| compound | space group | case | theory | remark | result |
|---|---|---|---|---|---|
| aqueous cleavage of the Si-N bond of Si(SiH3)(NH2)2-NHSiH3 (a cluster model of silicon-rich nitride) by OH⁻ | - | extra explicit waters: 3, etchant: 1 M, mechanism: associative | LC-ωPBE-D3(BJ)/SMD//B3LYP-D4 | this method missed its lab check; ωB97M-V's Si-N barriers are far below those from measured etch rates | overall free-energy barrier ΔG‡ (25 °C, largest climb from the reactants or any earlier minimum) 56.4 kJ mol⁻¹; log10 of the per-bond transition state theory rate in s⁻¹ at 25 °C in 1 M etchant 2.9 |
| Mo5Si3 | I4/mcm | Mo on Si's site, the 8h Si site | r2SCAN + defect scattering theory | not checked against measurements | Δρ0,avg/c in the dilute limit 57.5 μΩ cm per at.%; residual resistivity increase per at.% of defects along [100], dilute limit 56.4 μΩ cm per at.%; dilute-limit defect resistivity per at.% for current along c 59.6 μΩ cm per at.% |